Computed values

Calculations on hexagonal tantalum molybdenum nitride (TaMoN₂) (P6̄m2, no. 187) with r²SCAN yield a shear modulus of 196 GPa and an E of 498 GPa.
With r²SCAN, we obtain for cubic CuBe intermetallic (P2₁3, no. 198) a shear modulus of 25 GPa and an E of 70 GPa.
With r²SCAN, we obtain for hexagonal platinum titanium nitride (PtTi₄N₃) (P6₃/mmc, no. 194) a shear modulus of 134 GPa and an E of 343 GPa.
With r²SCAN, we obtain for monoclinic MgAlSiP₃ (Cc, no. 9) a shear modulus of 42 GPa and an E of 109 GPa.
Calculations on cubic NbIn₄ intermetallic (Im3̄m, no. 229) with r²SCAN yield a shear modulus of 37 GPa and an E of 92 GPa.
With r²SCAN, we obtain for monoclinic Be₃SiO₅ (P2₁, no. 4) a shear modulus of 111 GPa and an E of 269 GPa.
With r²SCAN, we obtain for rhombohedral Co₃RhSn₃Ge₃Te₆ (R3̄, no. 148) a shear modulus of 57 GPa and an E of 138 GPa.
With r²SCAN, we obtain for trigonal rubidium gold sulfide (RbAu₃S₂) (P3̄m1, no. 164) a shear modulus of 5 GPa and an E of 13 GPa.
With r2SCAN+rVV10, we obtain for Ti3Ru3AsP2 (P-62m) a shear modulus of 108 GPa and an E of 279 GPa.
Calculations on monoclinic platinum iridium selenide (Pt₄IrSe₄) (P2₁/c, no. 14) with r²SCAN yield a shear modulus of 52 GPa and an E of 140 GPa.
With r²SCAN, we obtain for orthorhombic Au₃In₂Ga intermetallic (Cmcm, no. 63) a shear modulus of 18 GPa and an E of 51 GPa.
With r²SCAN, we obtain for monoclinic Rb₂Si₂O₅ (rubidium disilicate) (P2₁/c, no. 14) a shear modulus of 19 GPa and an E of 50 GPa. As measured, Rb2Si2O5 (amorphous) has a shear modulus of 13.9 GPa.
Calculations on orthorhombic lithium beryllium selenide (Li₂BeSe₂) (Ibam, no. 72) with r2SCAN+rVV10 yield a shear modulus of 22 GPa and an E of 57 GPa.
Calculations on pyrite-type iron diselenide with DFT-LDA yield a shear modulus of 120 GPa and an E of 287 GPa.
With r²SCAN, we obtain for trigonal magnesium rhenium nickel hydride (Mg₂ReNi₆H₉) (P3̄1m, no. 162) a shear modulus of 47 GPa and an E of 129 GPa.
Calculations on monoclinic Mn₃RhPd₂ intermetallic (C2/m, no. 12) with r²SCAN yield a shear modulus of 66 GPa and an E of 171 GPa.
Calculations on CdSiAs2 (P-42c) with r2SCAN+rVV10 yield a shear modulus of 32 GPa and an E of 84 GPa.
Calculations on monoclinic Cs₂Rb₂Ag₂In₅GaTe₁₂ (C2/c, no. 15) with r²SCAN yield a shear modulus of 8 GPa and an E of 21 GPa.
With GGA-PBEsol, we obtain for Mo3B4 (Immm) a shear modulus of 194 GPa and an E of 485 GPa.
With r²SCAN, we obtain for cubic scandium mercury oxide (Sc₃HgO) (Pm3̄m, no. 221) a shear modulus of 82 GPa and an E of 199 GPa.
Calculations on trigonal ordered Ga₀.₂Al₀.₈ (P3̄m1, no. 164) with r²SCAN yield a shear modulus of 32 GPa and an E of 85 GPa.
Calculations on rhombohedral Ti₄TaNb₂C₂N₅ (R3̄m, no. 166) with r²SCAN yield a shear modulus of 195 GPa and an E of 482 GPa.
With r2SCAN+rVV10, we obtain for tetragonal Be₃SiAs₂Te₂ (P4̄m2, no. 115) a shear modulus of 53 GPa and an E of 127 GPa.
With r2SCAN+U, we obtain for triclinic manganese gallium oxide (MnGa₃O₆) (P1, no. 1) a shear modulus of 89 GPa and an E of 234 GPa.